Computed values

DD-r2SCANH with spin-orbit coupling run on KZn4P3 [R-3m, no. 166] finished: difference between the lowest direct and fundamental band gaps (E_dir − E_g) in DD-r2SCANH = 0.28 eV
DD-r2SCANH with spin-orbit coupling run on ScInO3 [Ibca, no. 73] finished: difference between the lowest direct and fundamental band gaps (E_dir − E_g) in DD-r2SCANH = 0.00 eV
DD-r2SCANH with spin-orbit coupling run on ordered MgSiAs0.5P1.5 [C2, no. 5] finished: difference between the lowest direct and fundamental band gaps (E_dir − E_g) in DD-r2SCANH = 0.00 eV
DD-r2SCANH with spin-orbit coupling run on wurtzite ZnSe [P63mc, no. 186] finished: difference between the lowest direct and fundamental band gaps (E_dir − E_g) in DD-r2SCANH = 0.00 eV